Calculated properties

Crystal  Symmetry  Theory  E_form [eV/atom]
HfTiInN  P-3m1  PET-MAD-S 1.6 (machine-learned potential)  -1.18